DFT results

compound	symmetry	case	method	remark	result
LaNi4Ag	F-43m	-	OFR2	-	theoretical band gap 0.00 eV
FOP	P2_1	+2.4% uniaxial strain parallel to [001]	r2SCAN+D3(BJ)	doubtful	harmonic average of the effective mass of holes over crystal directions 1.101 m_0
Ge2SeTe	Cm	-	LDA	-	atomic volume 23.5 Å³/atom
FeIr2PdTi2Tl2	P-4m2	-	PET-OMat-S (machine-learned potential)	-	G_VRH 64.44 GPa; E_VRH 171.1 GPa; second-order elastic constant C11 210.9 GPa; second-order elastic constant C12 128.5 GPa; second-order elastic constant C13 144.7 GPa; second-order elastic constant C33 239.3 GPa
C8H26Al2N4	P-1	pressure: 1.5 GPa	r2SCAN+D3(BJ)	-	longest Al bond length in the first coordination shell 1.582 Å; dilatation ΔV/V -9.171 %
BaSrCa2Bi2O	I4mm	-	SevenNet-l3i5 (machine-learned potential)	-	second-order elastic constant C44 13.54 GPa; Poisson's ratio (Voigt–Reuss–Hill average) 0.292; longitudinal sound speed in the polycrystalline material 3.291 km/s; polycrystalline transverse sound velocity 1.785 km/s; θD from elastic constants 189.1 K
Bi2ClS4Y	C2/m	-	PBEsol	-	atomic volume 23.5 Å³/atom
Cl4Cs2I2Sn	I4/mmm	-	PBEsol	-	second-order elastic constant C33 11.65 GPa; second-order elastic constant C44 6.27 GPa; Poisson's ratio (Voigt–Reuss–Hill average) 0.295; longitudinal sound speed in the polycrystalline material 2.093 km/s; polycrystalline transverse sound velocity 1.128 km/s; θD from elastic constants 114.7 K